Computed values

| formula | system | method | remark | result |
|---|---|---|---|---|
| dried amorphous SiO2, with strained, exposed Si and 1.4 free OH per nm² | reaction [C4H9S]* + MoCl5 → Cl* + [C4H9S]MoCl4 at a full inhibitor layer of butanethiol (bound by BuSH → C4H9S* + H*; 0.7 per nm²), 1.45 nm² cell | HSE06-D3(BJ)//r²SCAN+rVV10 | not checked against measurements; one patch of a glass that a learned potential made; the slab has a lower form | reaction energy (from the separated reactants to the adsorbed products) -1.11 eV; reaction energy (from the separated reactants to the separated products) -0.31 eV |
| BH2* → BH* + H* on Ru(10-11) | - | r²SCAN+rVV10//rev-vdW-DF2 | not checked against measurements | reaction energy (each species adsorbed separately) -0.45 eV |
| reaction Ti(CH3NCH2)(N(CH3)2)2(Cp)* → Ti(N(CH3)2)2(Cp)* + CH3NCH2* on N/Ti-terminated TiN(100) | - | rev-vdW-DF2 | this method puts whole depositions too far uphill | reaction energy (each species adsorbed separately) -0.25 eV |
| dissociation of CH3CH2CH2* into CH3CHCH2* and H* on N-terminated ε-TaN(10-11) | - | optB88-vdW//rev-vdW-DF2 | not checked against measurements | reaction energy (each species adsorbed separately) -0.82 eV |
| clean GaN(10-10) surface | etch step (*Cl)2(*N)GaCl → the surface without it + GaCl3(g) (GaCl3 leaving; once the site has reacted with 3 Cl2), 0.99 nm² cell | RPBE//r²SCAN+rVV10 | not checked against measurements; it's only for a move to another site | reaction energy (to the adsorbed products, before desorption) -1.03 eV |
| loss of one CH3CH(CH2)CH3 ligand from Al(CH3CH(CH2)CH3)2F* to form Al(CH3CH(CH2)CH3)F* and CH3CH(CH2)CH3* on aluminum-terminated Al3Ta(110) | - | optB88-vdW//rev-vdW-DF2 | this method puts whole depositions too far uphill | reaction energy (each species adsorbed separately) 0.24 eV |
| reaction Rh(EtCp)* → Rh(cyclo[C(CHCH3)CHCHCHCH])* + H* on Rh(111) | - | rev-vdW-DF2 | this method puts whole depositions too far uphill | reaction energy (each species adsorbed separately) -0.28 eV |
| amorphous Al2O3 with 7.2 OH per nm² | reaction [C2H5O]* + Hf(NMe2)4 → NMe2* + [C2H5O]Hf(NMe2)3 (Hf(NMe2)4 = tetrakis(dimethylamido)hafnium) at a full inhibitor layer of ethanol (bound by EtOH + OH* → C2H5O* + H2O; 5.4 per nm²), 1.11 nm² cell | r²SCAN+rVV10 | not checked against measurements; in the adsorbed product the ligand only bridges to the surface; one patch of a glass that a learned potential made; the slab has a lower form | reaction energy (from the separated reactants to the adsorbed products) -0.12 eV |
| OH-terminated amorphous HfO2 (6.7 OH nm⁻²) | reaction [CH3O3S]* + Hf(NMe2)4 → NMe2* + [CH3O3S]Hf(NMe2)3* (Hf(NMe2)4 = tetrakis(dimethylamido)hafnium) at a full inhibitor layer of methanesulfonic acid (bound by MeSO3H + OH* → CH3SO3* + H2O; 4.2 per nm²), 1.19 nm² cell | r²SCAN+rVV10 | not checked against measurements; in the adsorbed product the ligand only bridges to the surface; one patch of a glass that a learned potential made | reaction energy (from the separated reactants to the adsorbed products) 0.62 eV |
| cleavage of hydrogen from surface-bound CH3CH2CH2, with CH3CHCH2 and H both staying adsorbed, on Al3Ti(110) terminated by aluminum | - | optB88-vdW//rev-vdW-DF2 | not checked against measurements | reaction energy (each species adsorbed separately) 0.55 eV |
| amorphous SiO2 with one OH group per six Si atoms (Si36O75H6 model) | reaction Si-O + HF → Si-F + H-O of one molecule with one Si-O bond, at one 1.61 Å bond picked as typical, with the attacked Si bonded to 4 O, and the leaving O to 2 Si at an angle of 156° to the bond | PBE0-D3(BJ) on r²SCAN+rVV10 geometries | the same calculation in r2SCAN+rVV10 missed its lab check on reaction energies; the glass is a bond-switching model; the attacked bond doesn't fully break | reaction energy (from the free gas and the empty glass, negative if favourable) 0.14 eV |
| bare Nb(110) | etch step HBr(g) → Br (on 4 Nb) + H (on 3 Nb) (HBr breaking its H-Br bond), 1.23 nm² cell | RPBE//r²SCAN+rVV10 | not checked against measurements | reaction energy (from the separated reactants to the product) -3.01 eV |
| CCCC* → 2 C2* on the Ru/Si-terminated (110) surface of CsCl-type RuSi | - | optB88-vdW//rev-vdW-DF2 | not checked against measurements; the surface itself rearranges | reaction energy (each species adsorbed separately) 0.25 eV |
| bare W(110) | reaction [S]* + Ta(NtBu)(NMe2)3 → NMe2* + [S]Ta(NtBu)(NMe2)2* (Ta(NtBu)(NMe2)3 = (tert-butylimido)tris(dimethylamido)tantalum) at a full inhibitor layer of butanethiol (bound by BuSH → C4H9* + S* + ½ H2; 2.7 per nm²), 1.48 nm² cell | rev-vdW-DF2//r²SCAN+rVV10 | not checked against measurements; the separated products may be too high | reaction energy (from the separated reactants to the separated products) 3.00 eV |
| the reaction CCHCHCCCHC* → CHCHCCCHC* + C* on Ir(211) | - | rev-vdW-DF2 | not checked against measurements | reaction energy (each species adsorbed separately) -0.37 eV |
| Mo–C6H6 bond cleavage in adsorbed Mo(C6H6), giving Mo* + C6H6*, on Mo(321) | - | RPBE//rev-vdW-DF2 | this method puts whole depositions too far uphill | reaction energy (each species adsorbed separately) 0.03 eV |
| the reaction Al(C2H5)2(Cp)* → Al(C2H5)(Cp)* + C2H5* on Al-terminated RuAl(100) | - | rev-vdW-DF2 | this method puts whole depositions too far uphill | reaction energy (each species adsorbed separately) 0.08 eV |
| TiSi2(111) surface reaction SiH2Cl2* → SiHCl2* + H* (C54 structure, Si-terminated slab, 10.3 at./nm² of preadsorbed Cl) | 1.36 nm² cell | r²SCAN+rVV10//rev-vdW-DF2 | not checked against measurements; the surface itself rearranges; the layer rearranges into a lower form than its reference; an adsorbed state may be short-lived; the layer rearranges into a higher form than its reference, and a lower one may exist; the layer has a lower arrangement that the search missed; may include a further rebuilding of the surface | reaction energy (each species adsorbed separately) -0.22 eV |
| bare Cu(111) surface | reaction Hf(NEtMe)4 → Hf(NEtMe)3* + NEtMe* (Hf(NEtMe)4 = tetrakis(ethylmethylamido)hafnium) at a full inhibitor layer of ethanol (bound by EtOH → C2H5O* + ½ H2; 4.7 per nm²), 1.48 nm² cell | r²SCAN+rVV10 | not checked against measurements; a product has no bond to the surface, and might desorb; includes a rearrangement of the surface; the inhibitors move aside, over an unknown barrier | reaction energy (from the separated reactants to the adsorbed products) -0.91 eV |
| the reaction MoO2Cl2* + Si* → MoO2Cl* + SiCl* on Si-terminated hexagonal MoSi2(10-11) | - | r²SCAN+rVV10//rev-vdW-DF2 | this method puts whole depositions too far uphill | reaction energy (each species adsorbed separately) -0.20 eV |
| the reaction ScCp2Cl* + H* → ScCpCl* + CpH* on Sc/Si-terminated ScSi(010) (axes c < a < b) | - | optB88-vdW//rev-vdW-DF2 | this method puts whole depositions too far uphill; the program warned about an electronic state | reaction energy (each species adsorbed separately) 0.99 eV |
| reaction Ta(Cp)* + H* → Ta* + CpH* on Si-terminated TaSi2(10-12) | - | optB88-vdW//rev-vdW-DF2 | this method puts whole depositions too far uphill | reaction energy (each species adsorbed separately) 2.37 eV |
| non-crystalline SiCN hydrogenated to 39 at.% H (cell formula Si36N22C28H54) | reaction Si-H + NH3 → Si-NH2 + H2 of one molecule with one Si-H bond, at one 1.5 Å bond picked for a low transition state, with the attacked Si bonded to 2 H, 1 N and 1 C, and the leaving H to 1 Si | r²SCAN+rVV10 | this method missed its lab check on reaction energies; the glass is a bond-switching model | reaction energy (from the free gas and the empty glass, with the by-product removed to the gas, negative if favourable) -0.53 eV |
| hydrogenated amorphous silicon carbide (a-SiC:H, 42 at.% H, Si40C44H60 cell) | reaction Si-H + HCl → Si-Cl + H2 of one molecule with one Si-H bond, at one 1.48 Å bond picked as typical, with the attacked Si bonded to H at 1.48, C at 1.85, C at 1.87 and C at 1.89 Å, and the leaving H to 1 Si | r²SCAN+rVV10 | this method missed its lab check on reaction energies; the glass is a bond-switching model | reaction energy (from the free gas and the empty glass, with the by-product removed to the gas, negative if favourable) -0.57 eV |